Simulation summary

Task: estimate the PBEsol+DMFT result for a (010) slab of iron hafnium silicide Fe$_{2}$HfSi$_{2}$ [#57] (6.9 Å film).
Answer: largest long-lived d-shell local moment in the paramagnetic state 0.932 μB, max. d-shell μ$_{inst}$ 1.919 μB and QP mass enhancement 2.218

Q: What does PBEsol+DMFT give for the strontium chromium oxide Sr$_{3}$Cr$_{2}$O$_{8}$ [#5]?
A: The largest long-lived d-shell local moment in the paramagnetic state is 0.897 μB, the max. d-shell μ$_{inst}$ is 1.777 μB and the QP mass enhancement is 2.016.

Q: What does PBEsol+DMFT give for a (100) slab of lanthanum rhodium silicide LaRh$_{2}$Si$_{2}$ [#139] (6.1 Å film)?
A: The largest long-lived d-shell local moment in the paramagnetic state is 0.057 μB, the max. d-shell μ$_{inst}$ is 1.182 μB and the QP mass enhancement is 1.050.

Task: estimate the PBEsol+DMFT result for the zirconium niobium chromium carbide ZrNb$_{2}$CrC$_{4}$ [#160].
Answer: largest long-lived d-shell local moment in the paramagnetic state 1.251 μB, max. d-shell μ$_{inst}$ 2.214 μB and QP mass enhancement 2.260

Q: What does PBEsol+DMFT give for a (010) slab of ordered HfZr$_{0.5}$Ti$_{0.5}$N [#38] (3.7 Å film)?
A: The largest long-lived d-shell local moment in the paramagnetic state is 0.203 μB, the max. d-shell μ$_{inst}$ is 1.465 μB and the QP mass enhancement is 1.082.

Task: estimate the PBEsol+DMFT result for Fe3GaAl2 [P4/mmm].
Answer: largest long-lived d-shell local moment in the paramagnetic state 0.641 μB, max. d-shell μ$_{inst}$ 1.767 μB and QP mass enhancement 1.778

Task: estimate the PBEsol+DMFT result for Co1 O6 Te2 Zn1 [#14].
Answer: largest long-lived d-shell local moment in the paramagnetic state 2.888 μB and max. d-shell μ$_{inst}$ 2.910 μB

Task: estimate the PBEsol+DMFT result for the sodium lithium cobalt fluoride NaLi$_{2}$CoF$_{6}$ [#146].
Answer: largest long-lived d-shell local moment in the paramagnetic state 3.820 μB and max. d-shell μ$_{inst}$ 3.841 μB